Formula & System & Theory & Shortest Ag-Ag distance in the cluster [Å] & min. distance to a surface oxygen atom [Å] & Cluster charge by Bader (QTAIM) partitioning [e] & net Hirshfeld spin moment of the cluster [Bohr magnetons] & Energy to detach the cluster from the support with its shape held frozen (positive if bound) [eV] \\
\hline
a 4-atom Ag cluster on W(110), with half a layer of O in threefold hollows (2×1) & lowest flat-lying form & r2SCAN+rVV10 & 2.56 & 2.32 & 0.30 & 0.0 & 5.15 \\